Computed values

Q: What does revPBE+D3 give for cubic RbBH4 [F-43m]?
A: The elastic constant C33 is 31.9 GPa, the elastic constant C44 is 4.7 GPa and the elastic constant C66 is 4.7 GPa.